Task: estimate the r2SCAN+rVV10 result for Cl14KZr in P1.
Answer: average Bader volume per K atom 21.2 Å^3, average Bader volume per Zr atom 11.9 Å^3 and average Bader volume per Cl atom 29.9 Å^3

Q: What does r2SCAN give for CCaGe2Mo2 in P4/mmm?
A: The average Bader volume per Ca atom is 13.4 Å^3, the average Bader volume per Mo atom is 15.4 Å^3, the average Bader volume per Ge atom is 21.5 Å^3 and the average Bader volume per C atom is 12.2 Å^3.

Q: What does r2SCAN give for Al3Hf2Ir2NiTi in Amm2?
A: The average Bader volume per Hf atom is 13.2 Å^3, the average Bader volume per Ti atom is 10.1 Å^3, the average Bader volume per Ni atom is 24.4 Å^3, the average Bader volume per Ir atom is 27.9 Å^3 and the average Bader volume per Al atom is 8.8 Å^3.

Q: What does r2SCAN give for Mg6Ni6Y in Immm?
A: The average Bader volume per Y atom is 17.0 Å^3, the average Bader volume per Mg atom is 6.7 Å^3 and the average Bader volume per Ni atom is 23.5 Å^3.

Q: What does r2SCAN give for HfMg2Pt9 in P4/mmm?
A: The average Bader volume per Mg atom is 5.0 Å^3, the average Bader volume per Hf atom is 11.1 Å^3 and the average Bader volume per Pt atom is 18.3 Å^3.

Task: estimate the r2SCAN result for H8Li6Mg in Fm-3m.
Answer: average Bader volume per Li atom 3.5 Å^3, average Bader volume per Mg atom 5.3 Å^3 and average Bader volume per H atom 13.6 Å^3

Task: estimate the r2SCAN+U result for BaNiO2 in Cmcm.
Answer: average Bader volume per Ba atom 24.0 Å^3, average Bader volume per Ni atom 12.3 Å^3 and average Bader volume per O atom 13.2 Å^3

Q: What does r2SCAN+rVV10 give for HgSnTe4Tl2 in I-42m?
A: The average Bader volume per Tl atom is 29.3 Å^3, the average Bader volume per Hg atom is 26.2 Å^3, the average Bader volume per Sn atom is 23.4 Å^3 and the average Bader volume per Te atom is 38.0 Å^3.

Q: What does r2SCAN give for GeRhRuSc in F-43m?
A: The average Bader volume per Sc atom is 9.1 Å^3, the average Bader volume per Ru atom is 17.6 Å^3, the average Bader volume per Rh atom is 17.5 Å^3 and the average Bader volume per Ge atom is 14.2 Å^3.

Task: estimate the r2SCAN result for Au2CoSc8 in C2/m.
Answer: average Bader volume per Sc atom 14.0 Å^3, average Bader volume per Co atom 38.9 Å^3 and average Bader volume per Au atom 39.7 Å^3

Q: What does r2SCAN give for Ir3RhSi4Sr2 in P-4m2?
A: The average Bader volume per Sr atom is 16.2 Å^3, the average Bader volume per Rh atom is 19.4 Å^3, the average Bader volume per Ir atom is 24.9 Å^3 and the average Bader volume per Si atom is 12.4 Å^3.

Task: estimate the r2SCAN+rVV10 result for zinc-blende magnesium selenide in F-43m.
Answer: average Bader volume per Mg atom 6.8 Å^3 and average Bader volume per Se atom 45.3 Å^3

Task: estimate the r2SCAN result for Cu4GeSn in Cmcm.
Answer: average Bader volume per Cu atom 12.3 Å^3, average Bader volume per Sn atom 21.2 Å^3 and average Bader volume per Ge atom 15.9 Å^3

Q: What does r2SCAN+rVV10 give for AsSnTe3Tl in P2_1/m?
A: The average Bader volume per Tl atom is 30.7 Å^3, the average Bader volume per Sn atom is 23.6 Å^3, the average Bader volume per As atom is 23.7 Å^3 and the average Bader volume per Te atom is 39.8 Å^3.

Task: estimate the r2SCAN result for Al2Ca3Cu2 in Pbcm.
Answer: average Bader volume per Ca atom 15.7 Å^3, average Bader volume per Cu atom 27.8 Å^3 and average Bader volume per Al atom 28.8 Å^3

Q: What does r2SCAN give for Pd2YZr in P4/mmm?
A: The average Bader volume per Y atom is 16.3 Å^3, the average Bader volume per Zr atom is 14.0 Å^3 and the average Bader volume per Pd atom is 25.3 Å^3.